Crystal & System & Theory & Remark & Result \\
\hline
gaseous FeCp(SiH3)(CO)2 & name: dicarbonyl(cyclopentadienyl)(silyl)iron & G0W0@ωB97X-D3(BJ)//ωB97X-D3(BJ) & not checked against measurements & electron binding energy of occupied level 7, numbered downward from the highest with degenerate levels taken together 11.7 eV; electron binding energy of occupied level 8, numbered downward from the highest with degenerate levels taken together 11.8 eV; electron binding energy of occupied level 9, numbered downward from the highest with degenerate levels taken together 13.7 eV; electron binding energy of occupied level 10, numbered downward from the highest with degenerate levels taken together 14.3 eV; electron binding energy of occupied level 11, numbered downward from the highest with degenerate levels taken together 14.7 eV; electron binding energy of occupied level 12, numbered downward from the highest with degenerate levels taken together 14.9 eV \\
gaseous GeCl3(NCO) & name: trichloro(isocyanato)germane & G0W0@ωB97X-D3(BJ)//ωB97X-D3(BJ) & - & electron binding energy of occupied level 7, numbered downward from the highest with degenerate levels taken together 16.5 eV; electron binding energy of occupied level 8, numbered downward from the highest with degenerate levels taken together 16.7 eV; electron binding energy of occupied level 9, numbered downward from the highest with degenerate levels taken together 16.8 eV; electron binding energy of occupied level 10, numbered downward from the highest with degenerate levels taken together 18.1 eV \\
gaseous Cr(OAc)3 & name: tris(acetato)chromium & G0W0@ωB97X-D3(BJ)//ωB97X-D3(BJ) & not checked against measurements & electron binding energy of occupied level 7, numbered downward from the highest with degenerate levels taken together 12.2 eV; electron binding energy of occupied level 8, numbered downward from the highest with degenerate levels taken together 12.8 eV; electron binding energy of occupied level 9, numbered downward from the highest with degenerate levels taken together 12.8 eV; electron binding energy of occupied level 10, numbered downward from the highest with degenerate levels taken together 13.8 eV; electron binding energy of occupied level 11, numbered downward from the highest with degenerate levels taken together 14.2 eV; electron binding energy of occupied level 12, numbered downward from the highest with degenerate levels taken together 14.3 eV \\
gaseous Mo(C2H4)(CO)2 & name: dicarbonyl(ethylene)molybdenum & G0W0@ωB97X-D3(BJ)//ωB97X-D3(BJ) & not checked against measurements & electron binding energy of occupied level 7, numbered downward from the highest with degenerate levels taken together 14.1 eV; electron binding energy of occupied level 8, numbered downward from the highest with degenerate levels taken together 14.3 eV; electron binding energy of occupied level 9, numbered downward from the highest with degenerate levels taken together 14.6 eV; electron binding energy of occupied level 10, numbered downward from the highest with degenerate levels taken together 14.9 eV; electron binding energy of occupied level 11, numbered downward from the highest with degenerate levels taken together 15.9 eV; electron binding energy of occupied level 12, numbered downward from the highest with degenerate levels taken together 17.6 eV \\
gaseous IrCl(NH2) & name: amidochloroiridium & G0W0@ωB97X-D3(BJ)//ωB97X-D3(BJ) & not checked against measurements; a ground state's spin is unsure & electron binding energy of occupied level 7, numbered downward from the highest with degenerate levels taken together 10.5 eV; electron binding energy of occupied level 8, numbered downward from the highest with degenerate levels taken together 11.4 eV; electron binding energy of occupied level 9, numbered downward from the highest with degenerate levels taken together 11.4 eV; electron binding energy of occupied level 10, numbered downward from the highest with degenerate levels taken together 12.0 eV; electron binding energy of occupied level 11, numbered downward from the highest with degenerate levels taken together 12.3 eV; electron binding energy of occupied level 12, numbered downward from the highest with degenerate levels taken together 13.0 eV \\
gaseous SiF2(NMe2) & name: (dimethylamido)difluorosilicon & G0W0@ωB97X-D3(BJ)//ωB97X-D3(BJ) & not checked against measurements & electron binding energy of occupied level 7, numbered downward from the highest with degenerate levels taken together 15.2 eV; electron binding energy of occupied level 8, numbered downward from the highest with degenerate levels taken together 15.5 eV; electron binding energy of occupied level 9, numbered downward from the highest with degenerate levels taken together 15.7 eV; electron binding energy of occupied level 10, numbered downward from the highest with degenerate levels taken together 16.1 eV; electron binding energy of occupied level 11, numbered downward from the highest with degenerate levels taken together 16.2 eV; electron binding energy of occupied level 12, numbered downward from the highest with degenerate levels taken together 16.3 eV \\
gaseous BH(NEt2) & name: (diethylamido)hydridoboron & G0W0@ωB97X-D3(BJ)//ωB97X-D3(BJ) & not checked against measurements & electron binding energy of occupied level 7, numbered downward from the highest with degenerate levels taken together 14.3 eV; electron binding energy of occupied level 8, numbered downward from the highest with degenerate levels taken together 14.6 eV; electron binding energy of occupied level 9, numbered downward from the highest with degenerate levels taken together 15.2 eV; electron binding energy of occupied level 10, numbered downward from the highest with degenerate levels taken together 15.5 eV; electron binding energy of occupied level 11, numbered downward from the highest with degenerate levels taken together 16.5 eV; electron binding energy of occupied level 12, numbered downward from the highest with degenerate levels taken together 17.5 eV \\
gaseous GeBr2 & name: dibromogermylene & G0W0@ωB97X-D3(BJ)//ωB97X-D3(BJ) & - & electron binding energy of occupied level 7, numbered downward from the highest with degenerate levels taken together 16.9 eV \\
gaseous ZrCp(OH)3 & name: (cyclopentadienyl)trihydroxozirconium & G0W0@ωB97X-D3(BJ)//ωB97X-D3(BJ) & not checked against measurements & electron binding energy of occupied level 7, numbered downward from the highest with degenerate levels taken together 13.5 eV; electron binding energy of occupied level 8, numbered downward from the highest with degenerate levels taken together 14.0 eV; electron binding energy of occupied level 9, numbered downward from the highest with degenerate levels taken together 16.0 eV; electron binding energy of occupied level 10, numbered downward from the highest with degenerate levels taken together 17.8 eV; electron binding energy of occupied level 11, numbered downward from the highest with degenerate levels taken together 18.3 eV; electron binding energy of occupied level 12, numbered downward from the highest with degenerate levels taken together 22.8 eV \\
gaseous Ni(CNMe) & name: (methyl isocyanide)nickel & G0W0@ωB97X-D3(BJ)//ωB97X-D3(BJ) & not checked against measurements & electron binding energy of occupied level 7, numbered downward from the highest with degenerate levels taken together 18.3 eV; electron binding energy of occupied level 8, numbered downward from the highest with degenerate levels taken together 24.6 eV; electron binding energy of occupied level 9, numbered downward from the highest with degenerate levels taken together 29.3 eV \\
gaseous Ge(Me-amd)2 & name: bis(N,N'-dimethylacetamidinato)germanium & G0W0@ωB97X-D3(BJ)//ωB97X-D3(BJ) & - & electron binding energy of occupied level 7, numbered downward from the highest with degenerate levels taken together 13.3 eV; electron binding energy of occupied level 8, numbered downward from the highest with degenerate levels taken together 13.4 eV; electron binding energy of occupied level 9, numbered downward from the highest with degenerate levels taken together 13.9 eV; electron binding energy of occupied level 10, numbered downward from the highest with degenerate levels taken together 14.1 eV; electron binding energy of occupied level 11, numbered downward from the highest with degenerate levels taken together 14.5 eV; electron binding energy of occupied level 12, numbered downward from the highest with degenerate levels taken together 15.4 eV \\
gaseous Zr(NHMe)(OMe)3 & name: trimethoxo(methylamido)zirconium & G0W0@ωB97X-D3(BJ)//ωB97X-D3(BJ) & not checked against measurements & electron binding energy of occupied level 7, numbered downward from the highest with degenerate levels taken together 13.8 eV; electron binding energy of occupied level 8, numbered downward from the highest with degenerate levels taken together 14.5 eV; electron binding energy of occupied level 9, numbered downward from the highest with degenerate levels taken together 14.9 eV; electron binding energy of occupied level 10, numbered downward from the highest with degenerate levels taken together 15.1 eV; electron binding energy of occupied level 11, numbered downward from the highest with degenerate levels taken together 15.2 eV; electron binding energy of occupied level 12, numbered downward from the highest with degenerate levels taken together 15.2 eV \\
gaseous TiH(NHMe)3 & name: hydridotris(methylamido)titanium & G0W0@ωB97X-D3(BJ)//ωB97X-D3(BJ) & not checked against measurements & electron binding energy of occupied level 7, numbered downward from the highest with degenerate levels taken together 14.4 eV; electron binding energy of occupied level 8, numbered downward from the highest with degenerate levels taken together 14.7 eV; electron binding energy of occupied level 9, numbered downward from the highest with degenerate levels taken together 15.8 eV; electron binding energy of occupied level 10, numbered downward from the highest with degenerate levels taken together 16.1 eV; electron binding energy of occupied level 11, numbered downward from the highest with degenerate levels taken together 21.3 eV; electron binding energy of occupied level 12, numbered downward from the highest with degenerate levels taken together 26.5 eV \\
gaseous nPrCHO & name: butanal & G0W0@ωB97X-D3(BJ)//ωB97X-D3(BJ) & - & electron binding energy of occupied level 7, numbered downward from the highest with degenerate levels taken together 14.7 eV; electron binding energy of occupied level 8, numbered downward from the highest with degenerate levels taken together 15.7 eV; electron binding energy of occupied level 9, numbered downward from the highest with degenerate levels taken together 16.5 eV; electron binding energy of occupied level 10, numbered downward from the highest with degenerate levels taken together 16.6 eV; electron binding energy of occupied level 11, numbered downward from the highest with degenerate levels taken together 18.9 eV \\
gaseous MoMeF3 & name: trifluoro(methyl)molybdenum & G0W0@ωB97X-D3(BJ)//ωB97X-D3(BJ) & not checked against measurements & electron binding energy of occupied level 7, numbered downward from the highest with degenerate levels taken together 15.5 eV; electron binding energy of occupied level 8, numbered downward from the highest with degenerate levels taken together 16.2 eV; electron binding energy of occupied level 9, numbered downward from the highest with degenerate levels taken together 16.4 eV; electron binding energy of occupied level 10, numbered downward from the highest with degenerate levels taken together 16.6 eV; electron binding energy of occupied level 11, numbered downward from the highest with degenerate levels taken together 22.6 eV; electron binding energy of occupied level 12, numbered downward from the highest with degenerate levels taken together 36.0 eV \\
gaseous CrCp(CO)2(NO) & name: dicarbonyl(cyclopentadienyl)(nitrosyl)chromium & G0W0@ωB97X-D3(BJ)//ωB97X-D3(BJ) & not checked against measurements & electron binding energy of occupied level 7, numbered downward from the highest with degenerate levels taken together 14.3 eV; electron binding energy of occupied level 8, numbered downward from the highest with degenerate levels taken together 14.4 eV; electron binding energy of occupied level 9, numbered downward from the highest with degenerate levels taken together 15.3 eV; electron binding energy of occupied level 10, numbered downward from the highest with degenerate levels taken together 15.7 eV; electron binding energy of occupied level 11, numbered downward from the highest with degenerate levels taken together 16.6 eV; electron binding energy of occupied level 12, numbered downward from the highest with degenerate levels taken together 18.1 eV \\